Simulation summary

| compound | case | method | remark | result |
|---|---|---|---|---|
| Al(CH3CH(CH2)CH3)3I adsorbed on Al/Cu-terminated θ-CuAl2(101) | - | rev-vdW-DF2 | this method missed its lab check | formation energy taking Al(s), CH₄(g), HI(g) and H₂(g) as the reference states 5.20 eV |
| Si–Si bond of the Si cluster SiH(OH)₂–SiH₃ oxidized by aqueous CH3C(O)OOH in the presence of HF | explicit solvation +3 H2O, 1 M etchant, components pre-bound, alternative to the lowest path located, stepwise oxidation | r2SCAN-D4/SMD//B3LYP-D4 | this method missed its lab check | activation free energy at 25 °C (largest rise from the reactants or any earlier minimum) 51.7 kJ mol⁻¹ |
| Na-substituted CdTe (F-43m, 3.12% Na occupancy on the Cd site, 4.5×10²⁰ cm⁻³) | neutral dopants in a periodic supercell, lattice constants fixed at the undoped r2SCAN+rVV10 values, without SOC | HSE06 on r2SCAN geometries | not checked against measurements | number of free holes contributed by each dopant atom 1; calculated forbidden energy gap of the dopant-free host 1.543 eV |
| Zn on Al's site near the interface of amorphous Al2O3 on amorphous InGa3Zn2O8 | 1.5 Å into the amorphous Al2O3 from interface 1, at a site bonded to 4 O | HSE06 hybrid DFT | one site in one model; the glass itself may hold the carrier; this method missed its lab check; includes rebonding | vertical transition level relative to the a-InGa₃Zn₂O₈ valence band maximum, q = 0 → -1 2.62 eV; E_relax after vertical transition (0 → -1) 1.88 eV; ΔQ (0/-1) 5.0 amu^½ Å |
| trivalent Si center back-bonded to two Si atoms and one O atom near the Si(001)/HfSiO₄ interface | 0.6 Å into the Si from interface 2, the lower (001) face of Si against HfSiO4, total charge 0, reaction: Si-H + HF → Si-F + H2 | r2SCAN meta-GGA | one path at one site in one model; an end point may not be fully relaxed; more than one step, with one saddle converged; HSE06 and r2SCAN have different tops; not checked against measurements | transition-state energy ETS referenced to the isolated neutral passivated dangling bond and HF(g) 1.10 eV |
| clean Cu₂O(111) | Ga atom (in C4H10Ga; bonded to 2 C, and to 2 O of the surface) of reacted GaEt3 (split into C4H10Ga (on O) and C2H5CuO (with CuO from the slab, with no bond to the surface)), adsorbed at an areal density of 0.81/nm² | HSE06 ΔSCF on r2SCAN+rVV10 geometries | not checked against measurements; another termination may be more stable; the surface is metastable, as it has a lower form; includes a rearrangement of the slab; other products may be lower | ΔEB Ga 2p3/2 relative to GaEt3 in the gas phase, Ga with 3 C neighbours -0.88 eV |
| a rearranged form of bare C54-TiSi2(001), after adsorbing 15.3 F per nm² | 1.57 nm² cell | r2SCAN+rVV10 | a rebuilt layer, which a real surface needn't reach; from a provisional projection | mean fluorine–silicon ICOHP for newly added fluorine bonded to 1 silicon and 1 titanium -8.00 eV; average F–Si bond order (ICOBI) for added F coordinated to 1 Si and 1 Ti 0.58; mean F-Ti ICOHP for added F bonded to 1 Si and 1 Ti -1.61 eV; mean F–Ti BO from ICOBI for added F bound to 1 Si and 1 Ti 0.17 |
| the gas-phase ligand exchange RhCl3 + GeH4 → RhHCl2 + GeH3Cl | - | transition-state theory with Eckart tunneling on CCSD(T)//ωB97X-D3(BJ) | not checked against measurements; in ωB97M-V at 300 °C it's limited by collisions, so only an upper bound; a ground state's spin is unsure; needs a change of spin, so may be far slower; another path, which needs no crossing of spins, may set the rate; overstated, as the saddle lies below the reactants; its basis overbinds saddles with such heavy atoms, so the barrier is probably too low | log₁₀ k∞ at 100 °C (triplet PES, k∞ in cm³ molec⁻¹ s⁻¹) -9.5; log₁₀ k∞ at 200 °C (triplet PES, k∞ in cm³ molec⁻¹ s⁻¹) -9.5; log₁₀ k∞ at 300 °C (triplet PES, k∞ in cm³ molec⁻¹ s⁻¹) -9.5; log₁₀ k∞ at 400 °C (triplet PES, k∞ in cm³ molec⁻¹ s⁻¹) -9.6 |